transition-state theory on optB88-vdW//r2SCAN+rVV10 (no better than guessing on published processes) run on bare Cu(111) versus methylated amorphous SiO2 (a model of SiOCH), with 2.8 Si-CH3 and 1.4 OH per nm², initial uptake of bis(ethylcyclopentadienyl)ruthenium after the inhibitor pivalic acid (100 Pa; a layer with a one-molecule gap in each cell wherever it stays), precursor at 10 Pa (remark: r2SCAN+rVV10 missed its lab check on sticking probabilities; first steps on ideal surfaces, not a film's selectivity; one patch of a glass that a learned potential made; the limits are for a further step that takes 1 s or no time; the slab may have a lower form; this approach missed its lab check on selectivity; uptake on Cu(111) is rough; uptake on SiOCH may be too high) finished: log10 uptake-rate ratio, Cu(111) over SiOCH, at 150 °C (lower bound) = 5.7, upper limit of log10 of the uptake rate on Cu(111) over that on SiOCH at 150 °C = 9.4
HSE06 on r2SCAN geometries run on Si(111), with one CH3 on each top Si atom, recoil ejection of H from the surface, H knocked outward at 0° to the surface normal, no atom higher, 1 H-C bond to the substrate, 1.15 nm² supercell at 0 K (remark: the same calculation in r2SCAN missed its lab check on differences between elements' cohesive energies) finished: ΔE for removal of neutral H to infinity (all atoms frozen) = 4.71 eV
LAK run on Cu3Au-type ZrIr3 (remark: not checked against measurements) finished: AFS (sum of spin-up and spin-down) = 35.0 Å⁻², Fermi velocity averaged over the Fermi surface = 6.74 ×10⁵ m/s, DOS at EF = 0.574 states/(eV atom)
HSE06 on r2SCAN geometries run on Ga2O3 in the amorphous phase, O atom (bonded to 3 Ga; 3.75 Å from the defect) at interstitial H (charge -1; as H on metal; nearest metals Ga at 1.5 Å, Ga at 2.9 Å, Ga at 2.9 Å, Ga at 3.0 Å and Ga at 3.0 Å) (remark: such values missed their lab check; a learned potential made the glass; usually not the lowest form at this charge; includes a lasting rearrangement of the glass) finished: ¹⁷O quadrupolar coupling constant C_Q = 5.95 MHz